- the gas-phase reaction Ir(acac)3 + HF → IrF(acac)2 + Hacac, acac: acetylacetonato: transition-state theory on ωB97M-V//PBE0-D3(BJ) (remark: not checked against measurements; the saddle lies below the separated products; the barrier from the reactants' complex may be much higher) log10(k′/s⁻¹), with k′ the pseudo-first-order rate constant at 100 Pa co-reactant and 200 °C -8.5, log10(k′/s⁻¹), with k′ the pseudo-first-order rate constant at 100 Pa co-reactant and 300 °C -6.5, log10(k′/s⁻¹), with k′ the pseudo-first-order rate constant at 100 Pa co-reactant and 400 °C -5.0
- gas-phase reaction GeBr4 + NH3 → GeBr3(NH2) + HBr: transition-state theory on r2SCAN-D4//PBE0-D3(BJ) (remark: not checked against measurements; the barrier from the reactants' complex may be much higher) log10(k′/s⁻¹), with k′ the pseudo-first-order rate constant at 100 Pa co-reactant and 200 °C -4.1, log10(k′/s⁻¹), with k′ the pseudo-first-order rate constant at 100 Pa co-reactant and 300 °C -3.0, log10(k′/s⁻¹), with k′ the pseudo-first-order rate constant at 100 Pa co-reactant and 400 °C -2.1
- the gas-phase reaction Y(OEt)3 + NH3 → Y(NH2)(OEt)2 + EtOH: transition-state theory on PBE0-D3(BJ) (remark: not checked against measurements; the saddle lies below the separated products; the reactants first form a complex; the barrier from the reactants' complex may be much higher) log10(k′/s⁻¹), with k′ the pseudo-first-order rate constant at 100 Pa co-reactant and 200 °C -0.7, log10(k′/s⁻¹), with k′ the pseudo-first-order rate constant at 100 Pa co-reactant and 300 °C 0.8, log10(k′/s⁻¹), with k′ the pseudo-first-order rate constant at 100 Pa co-reactant and 400 °C 2.0
- gas-phase reaction ScCp3 + NH3 → ScCp2(NH2) + CpH: transition-state theory on ωB97M-V//PBE0-D3(BJ) (remark: not checked against measurements; the barrier from the reactants' complex may be much higher) log10(k′/s⁻¹), with k′ the pseudo-first-order rate constant at 100 Pa co-reactant and 200 °C -0.8, log10(k′/s⁻¹), with k′ the pseudo-first-order rate constant at 100 Pa co-reactant and 300 °C -0.2, log10(k′/s⁻¹), with k′ the pseudo-first-order rate constant at 100 Pa co-reactant and 400 °C 0.3
- gas-phase reaction CoCp(CO)2 + HF → CoF(CO)2 + CpH: transition-state theory on PBE0-D3(BJ) (remark: not checked against measurements; the products need a change of spin; the barrier from the reactants' complex may be much higher) log10(k′/s⁻¹), with k′ the pseudo-first-order rate constant at 100 Pa co-reactant and 200 °C -11.7, log10(k′/s⁻¹), with k′ the pseudo-first-order rate constant at 100 Pa co-reactant and 300 °C -9.1, log10(k′/s⁻¹), with k′ the pseudo-first-order rate constant at 100 Pa co-reactant and 400 °C -7.3
- gas-phase reaction SiMe(OMe)3 + NH3 → Si(NH2)(OMe)3 + CH4: transition-state theory on PBE0-D3(BJ) (remark: not checked against measurements; the barrier from the reactants' complex may be much higher) log10(k′/s⁻¹), with k′ the pseudo-first-order rate constant at 100 Pa co-reactant and 200 °C -20.5, log10(k′/s⁻¹), with k′ the pseudo-first-order rate constant at 100 Pa co-reactant and 300 °C -16.6, log10(k′/s⁻¹), with k′ the pseudo-first-order rate constant at 100 Pa co-reactant and 400 °C -13.8
- gas-phase reaction SiH2Cl2 + HF → SiH2FCl + HCl: transition-state theory on PBE0-D3(BJ) (remark: not checked against measurements; the barrier from the reactants' complex may be much higher) log10(k′/s⁻¹), with k′ the pseudo-first-order rate constant at 100 Pa co-reactant and 200 °C -7.7, log10(k′/s⁻¹), with k′ the pseudo-first-order rate constant at 100 Pa co-reactant and 300 °C -5.8, log10(k′/s⁻¹), with k′ the pseudo-first-order rate constant at 100 Pa co-reactant and 400 °C -4.4
- gas-phase reaction Ni(dmamp)2 + HF → NiF(dmamp) + Hdmamp, dmamp: 1-dimethylamino-2-methyl-2-propoxo: transition-state theory on ωB97M(2)//PBE0-D3(BJ) (remark: not checked against measurements; the saddle lies below the separated products; far from the other functionals; a ground state's spin is unsure; the reactants first form a complex; the products need a change of spin; the barrier from the reactants' complex may be much higher) log10(k′/s⁻¹), with k′ the pseudo-first-order rate constant at 100 Pa co-reactant and 200 °C -0.5, log10(k′/s⁻¹), with k′ the pseudo-first-order rate constant at 100 Pa co-reactant and 300 °C 1.6, log10(k′/s⁻¹), with k′ the pseudo-first-order rate constant at 100 Pa co-reactant and 400 °C 1.8
- the gas-phase reaction CrO2Cl2 + H2O → CrO2Cl(OH) + HCl: transition-state theory on ωB97M(2)//PBE0-D3(BJ) (remark: not checked against measurements; the barrier from the reactants' complex may be much higher) log10(k′/s⁻¹), with k′ the pseudo-first-order rate constant at 100 Pa co-reactant and 200 °C -5.5, log10(k′/s⁻¹), with k′ the pseudo-first-order rate constant at 100 Pa co-reactant and 300 °C -4.0, log10(k′/s⁻¹), with k′ the pseudo-first-order rate constant at 100 Pa co-reactant and 400 °C -3.0
- gas-phase reaction Ti(OMe)4 + H2O → Ti(OH)(OMe)3 + MeOH: transition-state theory on PBE0-D3(BJ) (remark: not checked against measurements; the saddle lies below the separated products; the barrier from the reactants' complex may be much higher) log10(k′/s⁻¹), with k′ the pseudo-first-order rate constant at 100 Pa co-reactant and 200 °C 0.6, log10(k′/s⁻¹), with k′ the pseudo-first-order rate constant at 100 Pa co-reactant and 300 °C 0.9, log10(k′/s⁻¹), with k′ the pseudo-first-order rate constant at 100 Pa co-reactant and 400 °C 1.1
- gas-phase reaction PdCp(allyl) + NH3 → PdCp(NH2) + propene: transition-state theory on ωB97M(2)//PBE0-D3(BJ) (remark: not checked against measurements; the saddle lies below the separated products; a ground state's spin is unsure; the barrier from the reactants' complex may be much higher) log10(k′/s⁻¹), with k′ the pseudo-first-order rate constant at 100 Pa co-reactant and 200 °C -9.9, log10(k′/s⁻¹), with k′ the pseudo-first-order rate constant at 100 Pa co-reactant and 300 °C -7.8, log10(k′/s⁻¹), with k′ the pseudo-first-order rate constant at 100 Pa co-reactant and 400 °C -6.2
- gas-phase reaction Mo(iPrCp)2H2 + NH3 → Mo(iPrCp)H2(NH2) + iPrCpH: transition-state theory on ωB97M(2)//PBE0-D3(BJ) (remark: not checked against measurements; the saddle lies below the separated products; the functionals disagree widely; the barrier from the reactants' complex may be much higher) log10(k′/s⁻¹), with k′ the pseudo-first-order rate constant at 100 Pa co-reactant and 200 °C -21.7, log10(k′/s⁻¹), with k′ the pseudo-first-order rate constant at 100 Pa co-reactant and 300 °C -17.6, log10(k′/s⁻¹), with k′ the pseudo-first-order rate constant at 100 Pa co-reactant and 400 °C -14.7
- gas-phase reaction MoO2Br2 + H2 → MoO2HBr + HBr: transition-state theory on CCSD(T)//PBE0-D3(BJ) (remark: not checked against measurements) log10(k′/s⁻¹), with k′ the pseudo-first-order rate constant at 100 Pa co-reactant and 200 °C -12.3, log10(k′/s⁻¹), with k′ the pseudo-first-order rate constant at 100 Pa co-reactant and 300 °C -9.5, log10(k′/s⁻¹), with k′ the pseudo-first-order rate constant at 100 Pa co-reactant and 400 °C -7.4
- the gas-phase reaction MoO2F2 + NH3 → MoO2F(NH2) + HF: transition-state theory on ωB97M-V//PBE0-D3(BJ) (remark: not checked against measurements; the barrier from the reactants' complex may be much higher) log10(k′/s⁻¹), with k′ the pseudo-first-order rate constant at 100 Pa co-reactant and 200 °C -2.3, log10(k′/s⁻¹), with k′ the pseudo-first-order rate constant at 100 Pa co-reactant and 300 °C -1.5, log10(k′/s⁻¹), with k′ the pseudo-first-order rate constant at 100 Pa co-reactant and 400 °C -0.8
- gas-phase reaction SiHMe(OEt)2 + H2O → SiH(OH)(OEt)2 + CH4: transition-state theory on ωB97M(2)//PBE0-D3(BJ) (remark: not checked against measurements; the barrier from the reactants' complex may be much higher) log10(k′/s⁻¹), with k′ the pseudo-first-order rate constant at 100 Pa co-reactant and 200 °C -17.9, log10(k′/s⁻¹), with k′ the pseudo-first-order rate constant at 100 Pa co-reactant and 300 °C -14.6, log10(k′/s⁻¹), with k′ the pseudo-first-order rate constant at 100 Pa co-reactant and 400 °C -12.2
- gas-phase reaction InCp3 + H2O → InCp2(OH) + CpH: transition-state theory on ωB97M-V//PBE0-D3(BJ) (remark: not checked against measurements; the saddle lies below the separated products; the barrier from the reactants' complex may be much higher) log10(k′/s⁻¹), with k′ the pseudo-first-order rate constant at 100 Pa co-reactant and 200 °C -1.2, log10(k′/s⁻¹), with k′ the pseudo-first-order rate constant at 100 Pa co-reactant and 300 °C -0.8, log10(k′/s⁻¹), with k′ the pseudo-first-order rate constant at 100 Pa co-reactant and 400 °C -0.5